DFT results

NbWCrN3 (Cm)
functional: DFT (PBEsol)
D(E) averaged from about 0.4 eV below to about 0.4 eV above E_F: 0.309 states/eV per atom
largest local spin magnetic moment μ_spin: 2.218 Bohr magnetons

CaZn2 (P6_3/mmc), Mg-on-Zn substitution (6-fold site), 1 of 24 replaced
functional: r2SCAN+SOC
D(E) averaged from about 0.4 eV below to about 0.4 eV above E_F: 0.439 states/eV per atom

Sr2Pd3ZnAl2Ga2 (I212121)
functional: BEEF-vdW
D(E) averaged from about 0.4 eV below to about 0.4 eV above E_F: 0.531 states/eV per atom

LaPt4CuGa2 (R-3m)
functional: HSE06 hybrid DFT
D(E) averaged from about 0.4 eV below to about 0.4 eV above E_F: 0.333 states/eV per atom

Zr4GaSi (I422), neutral Si vacancy, 24-atom cell
functional: r2SCAN+D3(BJ)
D(E) averaged from about 0.4 eV below to about 0.4 eV above E_F: 0.784 states/eV per atom

Au3In4Sn2 (P3m1)
functional: SG4
D(E) averaged from about 0.4 eV below to about 0.4 eV above E_F: 0.341 states/eV per atom

Rh3Pt5 (C2), neutral Pt vacancy (next to 6 Pt and 6 Rh), 32 atoms/cell
functional: AM05
D(E) averaged from about 0.4 eV below to about 0.4 eV above E_F: 1.566 states/eV per atom

Au2Cu2SnSb (I4mm), neutral Sn antisite on the Sb site, 30 atoms/cell
functional: HSE06 hybrid DFT
D(E) averaged from about 0.4 eV below to about 0.4 eV above E_F: 0.275 states/eV per atom

HfCu2Al (P63/mmc), Sn substituting for Al, 1 in 8
functional: HSE06 hybrid DFT
D(E) averaged from about 0.4 eV below to about 0.4 eV above E_F: 0.263 states/eV per atom

MgSc14Hf (P4/mmm)
functional: HISS
D(E) averaged from about 0.4 eV below to about 0.4 eV above E_F: 1.106 states/eV per atom

1T-VSe2, P-on-Se substitution, 1 of 18 replaced
functional: DFT-LDA
D(E) averaged from about 0.4 eV below to about 0.4 eV above E_F: 0.716 states/eV per atom
spin polarisation near the Fermi level: 14.12 %
cell spin magnetic moment: 4.673 Bohr magnetons
largest local spin magnetic moment μ_spin: 0.670 Bohr magnetons

Sc4Ni3Sn (C2/m)
functional: DFT-LDA
D(E) averaged from about 0.4 eV below to about 0.4 eV above E_F: 0.736 states/eV per atom

Cu3Ag4AuAl (Cm)
functional: HSE06 hybrid DFT
D(E) averaged from about 0.4 eV below to about 0.4 eV above E_F: 0.242 states/eV per atom
mixing enthalpy with respect to Cm Ag4Au4Al and Cm Cu4Ag4Al: -10.54 meV atom⁻¹

Cr3Si-type Ti3Pt
functional: DFT (PBEsol)
D(E) averaged from about 0.4 eV below to about 0.4 eV above E_F: 1.209 states/eV per atom

HfTi2TaN4 (P3m1), Nb-on-Ta substitution (site 2 of 2), 25% Nb doping
functional: v2-sregTM
D(E) averaged from about 0.4 eV below to about 0.4 eV above E_F: 0.372 states/eV per atom

ScPd5S (P4/mmm)
functional: HSE12
D(E) averaged from about 0.4 eV below to about 0.4 eV above E_F: 0.277 states/eV per atom